r2SCAN+rVV10 predicts that the reaction Si* + 2 Al(CH3)3(g) → [2 Al in Si's place, with 2 CH3 adsorbed]* + Si(CH3)4(g) at a top Si atom (originally bonded to 4 O) on amorphous SiO2 with a free OH coverage of 1.4 per nm² (1.45 nm² surface cell) (remark: not checked against measurements; a state may be metastable; another Si also takes a fifth neighbour, which the equation doesn't show; one patch of a glass that a learned potential made; the site is in a strained three-membered ring; the surface is metastable, as it has a lower form) has a reaction energy of the conversion of -5.16 eV. ωB97M-V//r2SCAN+rVV10 gives the reaction Y* + SiBr4(g) → [1 Si in Y's place, with 1 Br adsorbed]* + YBr3(g) at a top Y atom (originally bonded to 5 O) on bare bixbyite Y2O3(111) surface (1.94 nm² surface cell) (remark: not checked against measurements) a reaction energy of the conversion of -2.51 eV. r2SCAN+rVV10 gives the reaction Cr* + MoF6(g) → [1 Mo in Cr's place, with 3 F adsorbed]* + CrF3(g) at a top Cr atom (originally bonded to 5 O) on bare Cr2O3(01-12) (1.32 nm² cell) (remark: not checked against measurements) a reaction energy of the conversion of -0.50 eV. ωB97M-V//r2SCAN+rVV10 gives the reaction Ge* + 2 BCl3(g) → [2 B in Ge's place, with 2 Cl adsorbed]* + GeCl4(g) at a top Ge atom (originally bonded to 5 O) on bare (110) surface of rutile GeO2 (1.43 nm² surface cell) (remark: not checked against measurements; sensitive to the slab's thickness) a reaction energy of the conversion of -3.02 eV. r2SCAN+rVV10 predicts that the reaction Mn* + WF6(g) → [1 W in Mn's place, with 4 F adsorbed]* + MnF2(g) at a top Mn atom (originally bonded to 5 O) on bare MnO(100) (1.35 nm² cell) (remark: not checked against measurements; the new atom lies far from the old one's site) has a reaction energy of the conversion of -1.07 eV. rev-vdW-DF2//r2SCAN+rVV10 predicts that the reaction Ti* + ZrCl4(g) → [1 Zr in Ti's place]* + TiCl4(g) at a top Ti atom (originally bonded to 5 O) on bare anatase TiO2(101) (1.55 nm² cell) (remark: not checked against measurements) has a reaction energy of the conversion of 0.16 eV.